Calculated properties

compound	space group	case	experimental value	theory	result
In₃ScS₆	R3	-	-	r²SCAN	lattice thermal conductivity along a at 300 K by the Boltzmann equation in r2SCAN 2.61 W/(m K); lattice thermal conductivity along b at 300 K by the Boltzmann equation in r2SCAN 2.61 W/(m K); lattice thermal conductivity along c at 300 K by the Boltzmann equation in r2SCAN 3.11 W/(m K); free path beyond which half of the heat is carried at 300 K by the Boltzmann equation in r2SCAN 56.1 nm; mean lattice thermal conductivity with one isotope of each element at 300 K by the Boltzmann equation in r2SCAN 2.78 W/(m K); share of the heat-carrying phonons' scattering that is by four-phonon collisions at 300 K by the Boltzmann equation in r2SCAN 7.0 %
GaZn₂CuSe₄	I4̄	-	-	HSE06	theoretical band gap 1.68 eV
V₃Na₃O₈	C2/c	-	-	r2SCAN+DMFT at 600 K with no U on the anions, paramagnetic, at long wavelengths	long-wave refractive index by DMFT 2.12
MnMg₂F₆	P4₂/mnm	-	-	r2SCAN+U, with HSE06's ε∞	highest vibration at Γ, with the longitudinal shift 586 cm⁻¹; static birefringence 0.19
bonaccordite (Ni₂FeO₅B)	-	-	density = 5.19 g/cm³ (bonaccordite, calculated from X-ray cell)	r2SCAN+U	density 5.16 g/cm³; energy above competing phases -20 meV/atom
Na2ZnSn3	Cm	-	-	r²SCAN	volume 26.1 Å³/atom
ZnAlAsSe	Cc	temperature: 300	-	Boltzmann equation in r2SCAN+rVV10	mean lattice thermal conductivity in r2SCAN with dispersion forces at 300 K 11.4 W/(m K); lattice thermal conductivity in its worst direction at 300 K by the Boltzmann equation in r2SCAN 10.30 W/(m K); ratio of the best direction's lattice thermal conductivity to the worst's at 300 K by the Boltzmann equation in r2SCAN 1.22; mean width of the phonons, as a share of their frequency, at 300 K by the Boltzmann equation in r2SCAN 1.08 %; share of the lattice thermal conductivity that is tunnelling between modes at 300 K by the Boltzmann equation in r2SCAN 0.90 %
Ag₂CO₃ (silver carbonate)	P2₁/m	-	-	r²SCAN	net magnetic moment 0.00 μB/atom
MoMgN₂	P6₃/mmc	temperature: 300	-	HSE06	lattice thermal conductivity in its best direction at 300 K by the Boltzmann equation in HSE06 73.56 W/(m K); mean lattice thermal conductivity with one isotope of each element at 300 K by the Boltzmann equation in HSE06 73.08 W/(m K); share of the heat-carrying phonons' scattering that is by four-phonon collisions at 300 K by the Boltzmann equation in HSE06 1.7 %; free path beyond which half of the heat is carried at 300 K by the Boltzmann equation in HSE06 90.4 nm; lattice thermal conductivity along a at 300 K by the Boltzmann equation in HSE06 73.56 W/(m K); lattice thermal conductivity along b at 300 K by the Boltzmann equation in HSE06 73.56 W/(m K)
Aurivillius-phase barium bismuth tantalate	I4/mmm	-	-	G₀W₀@r2SCAN (with r2SCAN's spin-orbit coupling added)	theoretical least direct gap by G0W0 with spin-orbit coupling 3.35 eV; theoretical excess of the least direct gap over the band gap by G0W0 with spin-orbit coupling 0.30 eV
AlBe₂Ir₂	P4/mbm	-	-	r²SCAN	formation energy -0.69 eV/atom
GaMgF₅	P1̄	(001) surface	-	r²SCAN	surface energy 0.42 J/m2
Ca2TiSnSi2O10	P-1	temperature: 300, mass of: Sn, mass: 300.0	-	Boltzmann equation in r2SCAN, with Sn's mass set to 300	mean lattice thermal conductivity at 300 K by the Boltzmann equation in r2SCAN, with one element's mass changed 2.62 W/(m K); lattice thermal conductivity in its best direction at 300 K by the Boltzmann equation in r2SCAN, with one element's mass changed 2.87 W/(m K); lattice thermal conductivity in its worst direction at 300 K by the Boltzmann equation in r2SCAN, with one element's mass changed 2.22 W/(m K); ratio of the best direction's lattice thermal conductivity to the worst's at 300 K by the Boltzmann equation in r2SCAN, with one element's mass changed 1.29; mean lattice thermal conductivity with one isotope of each element at 300 K by the Boltzmann equation in r2SCAN, with one element's mass changed 2.64 W/(m K); mean width of the phonons, as a share of their frequency, at 300 K by the Boltzmann equation in r2SCAN, with one element's mass changed 4.20 %
Ti3PbN	Cmcm	-	-	the bands' velocities (r2SCAN, with PBEsol's spin-orbit correction)	plasma energy in r2SCAN, with any correction for spin-orbit coupling 2.85 eV
Au₃Pd	I4/mmm	-	-	r2SCAN+rVV10	volume 16.5 Å³/atom
Fe5GeB2	I4/mcm	(103) surface	-	r²SCAN	surface energy 2.12 J/m2